| Compound | Symmetry | Case | Functional | Remark | Result |
|---|---|---|---|---|---|
| In2Si2O7 | C2/m | +2% uniaxial strain along [001], other dimensions held | DFT-r2SCAN | - | lowest q = 0 optical phonon frequency ν_opt (minus sign if imaginary) 109.2 cm⁻¹ |
| triclinic Zn3CdSSe2Te | P1, No. 1 | +1.6% uniaxial deformation along [001] | r2SCAN0 | - | computed min. direct gap 2.878 eV |
| ZrSi2O6 | P-31m | - | DFT-r2SCAN | - | reciprocal of the direction-averaged inverse hole effective mass 1.796 m_e; shear modulus (VRH average) 151.9 GPa; E_VRH 383.2 GPa; c11 511.8 GPa; c12 174.0 GPa |
| hexagonal ordered Sn0.25Si0.75 | P-6m2, No. 187 | -0.5% uniaxial deformation along [0001] | DFT-r2SCAN | - | cell volume per atom 23.4 Å^3/atom |
| AgAlGeO4 | I-4 | - | RPA@r2SCAN | - | heat of formation -2.02 eV atom⁻¹ |
| tetragonal BiSeO | I4/mmm, No. 139 | - | PBEsol+D3 | - | computed min. direct gap 0.500 eV |
| tetragonal FePt2Ni | P4/mmm, No. 123 | -0.75% uniaxial deformation along [001] | MACE-MPA-0 (machine-learned potential) | - | cell volume per atom 13.7 Å^3/atom |
| monoclinic Ta2Mo2CN | Pm, No. 6 | - | BLYP | - | cell volume per atom 13.7 Å^3/atom |
| SrGeS2 | R-3m | - | DFT-PBEsol | without LO-TO splitting | ω_max(Γ) 252 cm⁻¹ |
| trigonal LaMnAsO6 | P312, No. 149 | in the unit cell of LaMnSbO6 | DFT-PBEsol | - | maximum local spin moment 2.550 μ_B |
| orthorhombic Hf2PbGeO8 | Cmm2, No. 35 | - | DFT-HSE06 | - | computed min. direct gap 2.920 eV |
| orthorhombic Cu2CdSnS2Se2 | Fmm2, No. 42 | - | HISS | - | computed min. direct gap 1.482 eV |